DFT results

nickel silicide (Ni₂Si) (Pnma), Ag solute, rich limits set by the pure elements or spontaneous vacancies, ignoring other compounds by PBEsol on r2SCAN geometries (remark: the same calculation in r2SCAN missed its lab check) => Q (V_Ni mechanism, equilibrium, Ni-rich, from the most stable site) 3.57 eV, equilibrium activation energy Q for diffusion via Ni vacancies in the Si-rich limit, measured from its lowest-energy site 1.40 eV